First-principles data

GaAlB<sub>2</sub>N<sub>4</sub> [No. 160] (ε<sub>biax</sub> = -1% in the (0001) plane) was studied in r²SCAN, where its min. optical phonon freq. at Γ (imag. as negative) equals 129.9 cm^-1, its mean κ<sub>lat</sub> (T = 300 K) equals 34.00 W/m-K, its in-plane (⊥ c) lattice thermal conductivity at 300 K equals 40.51 W/m-K and its directionally averaged lattice thermal conductivity at 300 K without isotope scattering equals 35.30 W/m-K. Cu<sub>2</sub>CdPbS<sub>2</sub>Se<sub>2</sub> [No. 5] ([010], [100] shear strain component = +2.4%) was studied in PET-MAD-S 1.6 (machine-learned potential), where its min. optical phonon freq. at Γ (imag. as negative) equals 53.06 cm^-1. Within r²SCAN, Cd<sub>2</sub>Zn<sub>2</sub>TeS<sub>3</sub> [No. 8] is found to have a min. optical phonon freq. at Γ (imag. as negative) of 36.79 cm^-1. Within GGA-PBEsol, Ge [No. 55] is found to have a min. optical phonon freq. at Γ (imag. as negative) of 48.51 cm^-1, a mean κ<sub>lat</sub> (T = 300 K) of 18.50 W/m-K and a directionally averaged lattice thermal conductivity at 300 K without isotope scattering of 19.61 W/m-K. Experiment gives Ge (Fd-3m) a thermal conductivity of 0.599 W/(cm K) (300 K, high-purity).